| formula | symmetry | case | functional | valence band maximum below the vacuum level [eV] |
|---|---|---|---|---|
| trigonal Sr3TeS2 (01-12) | P-3m1 | - | r2SCAN+rVV10 | 4.17 |
| CsRb2Bi2Nb3O12 | R-3m | (0001) surface | DFT (r2SCAN) | 4.19 |
| tetragonal Zr3O4S2 (001) | I4/mmm | - | DFT (r2SCAN) | 7.03 |
| Ca5Sc2O8 | C2/m | (221) surface | DFT (r2SCAN) | 4.60 |
| monoclinic SnZrNa2Te4 (10-1) | P2/c | - | r2SCAN+rVV10 | 4.38 |
| AgAuSe | C2/m | (11-1) surface | DFT (r2SCAN) | 5.25 |
| spinel Cr2CdO4 (311) | Fd-3m | - | DFT (r2SCAN) | 4.21 |
| Ba2ScSbO3 | P4/nmm | (100) surface | r2SCAN+rVV10 | 2.39 |
| tetragonal MoAl2O6 (110) | P4_2/mnm | - | DFT (PBEsol) | 7.24 |
| BiNbO4 | Pnna | (010) surface | DFT (r2SCAN) | 5.56 |
| monoclinic ZrTh3Li8Te12 (001) | P2 | - | DFT (r2SCAN) | 4.74 |
| orthorhombic BiAc2O2 (312) | Cmce | - | DFT (r2SCAN) | 3.02 |
| monoclinic Ga2TlKS4 (001) | C2/c | - | DFT (r2SCAN) | 5.82 |
| VO(NO3)3 | P21/c | (100) surface | r2SCAN+rVV10 | 8.90 |
| SiB3N4 | R-3m | (0001) surface | DFT (r2SCAN) | 5.83 |
| cubic Ag3PO4 (110) | - | - | DFT (r2SCAN) | 5.30 |
| hexagonal CuCaSb (11-24) | P6_3/mmc | - | DFT (r2SCAN) | 3.87 |
| rhombohedral GaSiTe (0001) | R-3m | - | r2SCAN+rVV10 | 5.31 |
| monoclinic ReCuO4 (010) | P2/c | - | r2SCAN+U+rVV10 | 5.71 |
| YRhGeO5 | Pbam | (201) surface | DFT (r2SCAN) | 4.97 |
| orthorhombic HfScTlSe4 (001) | Pnma | - | DFT (r2SCAN) | 5.49 |
| monoclinic RhAlLa2O6 (21-1) | P2_1/c | - | DFT (r2SCAN) | 4.95 |
| monoclinic Al2Se3 (010) | Cc | - | DFT (r2SCAN) | 5.95 |
| tetragonal Cu3KO4 (001) | P4/mmm | - | r2SCAN+U+rVV10 | 4.05 |